DFT results

The reaction In* + 3 F* + 2 SiBr4(g) → In vacancy + InFBr2(g) + 2 SiFBr3(g) at a top In atom (originally bonded to 6 F) on (01-12)-oriented InF3 surface (1.17 nm² supercell) was studied in RPBE//r2SCAN+rVV10 (remark: r2SCAN+rVV10 missed its lab check on which materials etch), where its overall reaction energy per atom removed equals 0.83 eV.
Within transition-state theory on ωB97M-V//r2SCAN+rVV10, (cyclopentadienyl)trimethoxohafnium adsorbed on a full inhibitor layer of (dimethylamino)trimethylsilane (bound by SiMe3(NMe2) + H* → SiC3H9* + C2H7N; 2.8 per nm²), less one molecule per cell, on amorphous SiO2 surface with an OH density of 4.1 nm⁻² (1.45 nm² slab cell, gas phase at 10 Pa) (remark: not checked against measurements; one patch of a glass that a learned potential made; the slab has a lower form; with estimated vibrations) is found to have a log10 of the equilibrium fractional coverage by the intact molecule at 250 °C, ignoring reactions of -7.2.
Within PBEsol on r2SCAN+rVV10 geometries, anatase TiO2:Zn,H (1 Zn replacing Ti, 2 interstitial H, 8-formula-unit cell) (relaxed to zero stress, lowest-energy configuration sampled, SG P1, axes as in ideal anatase, a ≤ b) (remark: not checked against measurements) is found to have a ⟨Z*aa⟩ of O of -3.03 e, an average Z*bb(O) of -3.04 e, a mean cc component of the Born effective charge tensor of O of -2.48 e, a ⟨Z*aa⟩ of H of 0.82 e, an average Z*bb(H) of 0.84 e and a mean cc component of the Born effective charge tensor of H of 0.40 e.
Within ωB97M-V/SMD//B3LYP-D4, the aqueous cleavage of the Si-N bond of SiF3-NHSiH3 (a cluster model of silicon nitride) by H3PO4 (3 further explicit waters, etchant at 1 mol/L, an alternative to the lowest path found, associative path) (remark: this method missed its lab check; rough, as a constrained structure stands in for a saddle; ωB97M-V's Si-N barriers are far below those from measured etch rates) is found to have a ΔG‡ at 25 °C (maximum rise in G from the reactants or any prior minimum) of 48.8 kJ mol⁻¹.
C on N's site next to interstitial H in Si2N2O (space group Cmc21) (charge -1, spin 1/2, about C1 symmetry, nucleus: Si with 1 O at 1.64 Å, 2 N at 1.73 to 1.74 Å and 1 C at 1.77 Å, 2.21 Å from the atom with the most spin) was studied in DD-PBE0 on HSE06 geometries (remark: this charge is never the stable one; the isotropic part lacks core polarization), where its ²⁹Si isotropic hf coupling (Axx + Ayy + Azz)/3 equals -8.34 MHz and its anisotropic ²⁹Si hyperfine constant b (A∥ = a + 2b) equals -2.28 MHz.
Within one-shot HSE06 on r2SCAN+rVV10 orbitals and geometries, a free-standing (001) film of 4 cation layers cut from tetragonal (P42/nmc) ZrO2 (indexed on a 3.6 × 3.6 × 5.2 Å cell, with 2 H2O taken up on each face per 26 Å² cell) (remark: not checked against measurements; the film left that phase as it relaxed, and what it became depends on the search) is found to have a surface excess energy per unit area relative to the parent crystal and gaseous H2O at 0 K, averaged over both sides of -0.067 J/m2 and an E_form from bulk monoclinic P21/c and free molecular H2O at 0 K of 69.4 meV per cation.
Within ωB97M-V//ωB97X-D3(BJ), the gas-phase ion-pair formation e⁻ + Ga(vinyl)3 → Ga(vinyl)2⁺ + C2H3⁻ + e⁻ (remark: not checked against measurements) is found to have an Eth (thermochemical, 0 K) of 8.94 eV.
Within scalar-relativistic r2SCAN, a neutral Br atom interacting with a neutral Kr atom in vacuum (minimum-energy electronic state among those found) is found to have an E(next) − E(lowest) for the electron configurations found at R = 2.8 Å of 0.71 eV and an E(next) − E(lowest) for the electron configurations found at R = 3 Å of 0.42 eV.
Within hybrid DFT (HSE06), Ni on Si's site in 3C-SiC (space group F-43m) (in its lowest form at each charge) (remark: it may have changed its form; not checked against measurements) is found to have a change in defect formation energy at -1% strain under uniaxial stress along [110] for charge state 0, most favorable orientation of -46 meV.
the reaction GaH(AsH3)⁺(g) → GaH⁺(g) + AsH3(g) was studied in ωB97M-V//ωB97X-D3(BJ) (remark: not checked against measurements), where its 0 K dissociation energy equals 1.15 eV.
Within HSE06//r2SCAN+rVV10, the removal of one surface atom as SiH(g) on initially clean Si(100)-p(2×2) with buckled dimers after adsorption of 3.4 H atoms per nm² (1.18 nm² supercell) (remark: not checked against measurements; an upper bound) is found to have a removal energy at the easiest site found, with any ligands taken from the surface of 6.79 eV.
Within LC-ωPBE-D3(BJ)/SMD//B3LYP-D4, hydrolysis of the Si–Ge bond in the SiGe cluster model Si(OH)3-GeH3 by H2O in aqueous solution (3 additional explicit water molecules, pure water, associative mechanism) (remark: this method missed its lab check; ωB97M-V's barriers for Ge and SiGe are far above those from measured etch rates) is found to have a ΔG‡ at 25 °C (maximum rise in G from the reactants or any prior minimum) of 94.4 kJ mol⁻¹ and a lg(k/s⁻¹) per bond from Eyring theory in pure H2O at 25 °C of -3.7.
cleavage of hydrogen from surface-bound CH3CHCHN(CH2)CH2, with CH2CHCHN(CH2)CH2 and H both staying adsorbed, on NiSi2(111) terminated by silicon was studied in harmonic transition-state theory on RPBE//rev-vdW-DF2, where its lg(k_fwd/s⁻¹) at 200 °C equals 2.2, its lg(k_fwd/s⁻¹) at 300 °C equals 4.1, its lg(k_fwd/s⁻¹) at 400 °C equals 5.4 and its log10 of the reverse rate coefficient in s⁻¹ per surface site at 300 °C, for unit coverages of the reacting species equals 9.5.
A C atom (in CH3; bonded to 3 H, and to 3 Mo of the surface) of the adsorbed product of the step InMe3 → InMe2* + Me* on clean Mo(110) surface (adsorbed at an areal density of 0.89/nm²) was studied in r2SCAN ΔSCF on r2SCAN+rVV10 geometries (remark: its lab check passed, but had no case like this; the product may have lower forms), where its BE(C 1s) relative to the Fermi edge with single-line experimental calibration equals 284.20 eV.
S in place of one Ni atom 2.0 Å below the ferromagnetic Ni(111) surface was studied in RPBE on rescaled rev-vdW-DF2 geometries (remark: the same calculation in rev-vdW-DF2 missed its lab check on pure metals), where its substitution energy with S referenced to gas-phase H2S minus H2 and Ni to ferromagnetic bulk Ni equals 0.97 eV and its segregation energy ΔE_seg referenced to a like site 4.0 Å beneath the surface (negative values favour this site) equals 0.02 eV.
(110) cleavage through a layer of substitutional Ge on Fe sites in iron (space group Im-3m, No. 229) (Ge coverage 4.55 atoms nm⁻² or 1 per 4 primitive 1×1 cells of the plane, no net cell charge, cut through a 1.97 Å interlayer gap, Ge embedded in the bulk before separation) was studied in DFT (PBEsol), where its q_Bader(Ge) equals -0.10 e, its closest Ge-Fe contact equals 2.415 Å, its μ(Ge) equals 0.10 Bohr magnetons and its sheet-normal dilatation equals 0.06 Å.
An In atom (bonded to 5 O at 2.04 to 2.30 Å; 2.8 Å from the defect's centre; 2.4 Å into the amorphous InGa3Zn2O8 from the interface) at an O vacancy with added 2 H (charge +2; 0.9 Å into the amorphous InGa3Zn2O8 from the interface) in a stack of amorphous Al2O3 on amorphous InGa3Zn2O8 was studied in hybrid DFT (HSE06) (remark: one small model of the interface; includes a wider rearrangement of the stack), where its IAO partial charge on In in the ground state equals 1.25 e.
Within HSE06 on r2SCAN+rVV10 geometries, 2H-WSe2 (P63/mmc) substitutionally doped with niobium to 6.7×10²⁰ cm⁻³ (4.17% of the tungsten sites) (layered crystal in bulk form, neutral dopant superlattice, r2SCAN+rVV10 cell parameters of the undoped host, SOC excluded) (remark: not checked against measurements; the sampled k-points may miss some valleys) is found to have a Fermi level position below the valence band maximum of 0.282 eV and a Fermi level position below the conduction band minimum of 1.708 eV.
Within harmonic transition-state theory on optB88-vdW//rev-vdW-DF2, bond cleavage in Ta(NH)Br4* yielding Ta(NH)Br3* + Br* on ε-TaN(10-11) terminated by N atoms (remark: the same calculation in rev-vdW-DF2 missed its lab check on barriers) is found to have a lg(k_fwd/s⁻¹) at 200 °C of 11.9, a lg(k_fwd/s⁻¹) at 300 °C of 12.0, a lg(k_fwd/s⁻¹) at 400 °C of 12.0 and a log10 of the reverse rate coefficient in s⁻¹ per surface site at 300 °C, for unit coverages of the reacting species of 2.8.
Within LAK on r2SCAN geometries, an O atom (bonded to 1 In, 1 Ga and 2 Zn; 2.77 Å from the defect) at an O vacancy holding two H (charge 0; as two H on metals; the missing O was bonded to 2 In and 1 Ga; nearest metals Ga at 1.8 Å, In at 2.3 Å, In at 2.4 Å, Ga at 3.2 Å and Ga at 3.4 Å) in low-density amorphous InGaZnO4 (5.24 g/cm³) (remark: such values missed their lab check; a learned potential made the glass) is found to have a C_Q (e²qQ/h) of ¹⁷O of 4.51 MHz.
Within DFT (PBEsol), a 2-atom Ta cluster on monolayer WSe2 (unreacted with the surface) (remark: the same calculation in r2SCAN+rVV10 missed its lab check; rests on an intact structure that is metastable against reacting with the surface; the heaped form may be barely stable, or a saddle; the flat form isn't level) is found to have an energy of the heaped or upright form less the flat-lying form of 1.03 eV.
Within RPBE ΔSCF on r2SCAN+rVV10 geometries, an O atom (bonded to C and Hf, and to Ru of the surface; one of 3 alike) of intact adsorbed Hf(OMe)4 on clean Ru(0001) surface (adsorbed at an areal density of 0.99/nm²) (remark: its lab check passed, but had no case like this) is found to have a BE(O 1s) relative to the Fermi edge with single-line experimental calibration of 531.12 eV.
Within rev-vdW-DF2//r2SCAN+rVV10, the reaction HfCl4 → HfCl3* + Cl* at a full inhibitor layer of bis(dimethylamino)dimethylsilane (bound by SiMe2(NMe2)2 + H* → SiC4H12N* + C2H7N; 1.4 per nm²) on Cu2O(100) with 5.6 bridging OH/nm² (model of native copper oxide) (surface cell area 1.43 nm²) (remark: not checked against measurements; in the adsorbed product the ligand only bridges to the surface) is found to have a ΔE_rxn (separated reactants → adsorbed products) of -1.03 eV.
A vacancy complexed with a fluorine interstitial (V_Ge–F_i) in germanium (at the measured lattice, charge -2, spin 1/2, about C1 symmetry, nucleus: Ge with 4 Ge at 2.46 to 2.52 Å, 2.52 Å from the atom with the most spin) was studied in hybrid DFT (HSE06) (remark: probably depends on the cell's size; sensitive to the k-mesh), where its Voronoi spin population of the atom equals 0.058 electrons, its local s-channel spin population (PAW-sphere projection) equals 0.006 electrons, its site-projected net spin of p character (PAW sphere) equals 0.024 electrons and its Nd↑ − Nd↓ in the atom's PAW sphere equals 0.002 electrons.